Q: What does LAK give for cubic calcium tin oxide?
A: The theoretical direct band gap is 3.884 eV.

Q: What does GW (G₀W₀@PBE) give for rock-salt BaTe in Fm-3m (-1.5% uniaxial strain along [111])?
A: The theoretical direct band gap is 2.894 eV.

Q: What does HSE06@PBE give for a two-dimensional crystal of SnGeS2Se2?
A: The theoretical direct band gap is 1.072 eV.

Task: estimate the DFT-PBE result for Ba2LaNbO6 in No. 38.
Answer: theoretical direct band gap 2.619 eV

Task: estimate the HSE06@PBE result for Au2O3 (digold trioxide) in No. 43 (at a pressure of 6 GPa).
Answer: theoretical direct band gap 2.794 eV

Q: What does DFT-PBE give for W3MoS7Se in No. 156 (uniaxial strain ε = -1% along [1-100])?
A: The theoretical direct band gap is 1.600 eV.

Task: estimate the B3LYP result for Ba2ZrTiO6 in No. 25 (at a pressure of 6 GPa).
Answer: theoretical direct band gap 4.431 eV

Q: What does r2SCAN0 give for SnOS in No. 198?
A: The theoretical direct band gap is 1.800 eV.